Calculated properties

Task: estimate the a mean-field microkinetic model on r2SCAN+rVV10//rev-vdW-DF2 (worse than guessing on published processes) result for rhodium thermal ALD on Rh(111), metal precursor [RhCl(PF3)2]2, co-reactant SiH4 (doses: 10 Pa for 2 s then 100 Pa for 10 s, with 5 s purges) (remark: this model missed its lab check; some by-products' volatility is assumed; the slab's lower magnetic state isn't used; self-limited growth, with solid RhSi favoured).
Answer: net growth per cycle of rhodium at a deposition temperature of 100 °C 24 atoms/nm²